Computed values

Within DFT (LDA), rhombohedral NiPd3Te6 (space group R3m, rhombohedral) (remark: doubtful: it includes the strain energy of another functional's geometry) is found to have a ΔH_f of -0.24 eV per atom.
cubic AuBiF6 (space group Fm-3m, cubic) was studied in SevenNet-l3i5 (machine-learned potential), where its ΔH_f equals -1.66 eV per atom.
Within r2SCAN+rVV10, rhombohedral CaPbTl2Se2I2 (space group R3m, rhombohedral) is found to have a ΔH_f of -1.14 eV per atom.
Within PET-MAD-S 1.6 (machine-learned potential), Pb5SiC4 (space group Cm) is found to have a ΔH_f of 0.68 eV per atom.
triclinic CoNiPt2 (space group P-1, triclinic) was studied in DFT-HSE06, where its ΔH_f equals -0.40 eV per atom.
Within RPA@PBEsol, FeAs (space group I41md) (remark: doubtful: it includes the strain energy of another functional's geometry) is found to have a ΔH_f of 0.02 eV per atom. When FeAs (westerveldite, Pnma) is measured, the formation enthalpy is -43.51 kJ/mol, or -0.2255 eV/atom (298.15 K).
monoclinic C3H3BrN2S3 (space group P2_1/m, monoclinic) was studied in r2SCAN+D3(BJ), where its ΔH_f equals 0.11 eV per atom.
tetragonal K2CdGeTe4 (space group I-42m, tetragonal) was studied in DFT-PBEsol, where its ΔH_f equals -0.57 eV per atom.
triclinic C23H12F3NO6Se4 (space group P-1, triclinic) was studied in HSE06+D3(BJ) (remark: doubtful: it includes the strain energy of another functional's geometry), where its ΔH_f equals -0.26 eV per atom.
Within OFR2, rhombohedral Mg3Hg4Se7 (space group R3m, rhombohedral) (R3m chemical order, 43% hetero-pairs) (remark: doubtful: it includes the strain energy of another functional's geometry) is found to have a ΔH_f of -0.68 eV per atom.
Within DFT-r2SCAN, tetragonal Sr2PtAuAl12 (space group I4/mmm, tetragonal) is found to have a ΔH_f of -0.45 eV per atom.
monoclinic Co2Ni3PtGe6 (space group Pm, monoclinic) was studied in DFT-PBEsol, where its ΔH_f equals -0.26 eV per atom.
Within PET-OMat-S (machine-learned potential), TaPt2Pd (space group Pmmn) is found to have a ΔH_f of -0.70 eV per atom.
Within TM, Mo3Se4Te2 (space group P3m1) (remark: doubtful: it includes the strain energy of another functional's geometry) is found to have a ΔH_f of -0.58 eV per atom.
Within SevenNet-0 (machine-learned potential), cubic BaRhSi (space group P2_13, cubic) is found to have a ΔH_f of -0.78 eV per atom.
Within DFT-r2SCAN, tetragonal BaAu5Zn (space group I-4m2, tetragonal) is found to have a ΔH_f of -0.42 eV per atom.
B3Al5As3Sb5 (space group R3m) was studied in DFT-HSE06 (remark: doubtful: it includes the strain energy of another functional's geometry), where its ΔH_f equals 0.02 eV per atom.
Within DFT-r2SCAN, trigonal Ni2CuIn2 (space group P-3m1, trigonal) is found to have a ΔH_f of -0.07 eV per atom.
hexagonal NbNi7 (space group P-6m2, hexagonal) was studied in DFT-PBEsol, where its ΔH_f equals -0.12 eV per atom.
Within DFT-r2SCAN, rhombohedral MgZnIn4Se8 (space group R3m, rhombohedral) is found to have a ΔH_f of -0.78 eV per atom.
Within SevenNet-l3i5 (machine-learned potential), Co2PtAl4 (space group Imm2) is found to have a ΔH_f of -0.45 eV per atom.
Within DFT-HSE06, tetragonal Fe5WSi4 (space group P4/mmm, tetragonal) is found to have a ΔH_f of 0.14 eV per atom.
rhombohedral KCu3S2 (space group R-3m, rhombohedral) was studied in DFT-PBEsol, where its ΔH_f equals -0.34 eV per atom.
Within DFT-r2SCAN, rhombohedral MnIr2Ga4 (space group R-3m, rhombohedral) is found to have a ΔH_f of -0.50 eV per atom.
monoclinic LiAu5 (space group P2/m, monoclinic) was studied in DFT-r2SCAN (remark: doubtful: it includes the strain energy of another functional's geometry), where its ΔH_f equals -0.24 eV per atom.
Within BEEF-vdW, VZrS4 (space group I-4) (remark: doubtful: it includes the strain energy of another functional's geometry) is found to have a ΔH_f of -0.99 eV per atom.
orthorhombic Fe2Pt7 (space group Fmmm, orthorhombic) was studied in SCAN+rVV10 (remark: doubtful: it includes the strain energy of another functional's geometry), where its ΔH_f equals -0.32 eV per atom.
Co2NiPd3 (space group P3m1) was studied in DFT-PBEsol, where its ΔH_f equals 0.08 eV per atom.
tetragonal LaNiPtSn2 (space group P4/nmm, tetragonal) was studied in r2SCAN+rVV10 (remark: doubtful: it includes the strain energy of another functional's geometry), where its ΔH_f equals -0.80 eV per atom.
Within MACE-MPA-0 (machine-learned potential), cubic NbWMn2 (space group Pm-3m, cubic) is found to have a ΔH_f of -0.06 eV per atom.
monoclinic Ru2PdNiSiGe3 (space group Cm, monoclinic) was studied in DFT-r2SCAN, where its ΔH_f equals -0.35 eV per atom.
rhombohedral Nb2ZnAl3 (space group R-3m, rhombohedral) was studied in DFT (LDA) (remark: doubtful: it includes the strain energy of another functional's geometry), where its ΔH_f equals -0.34 eV per atom.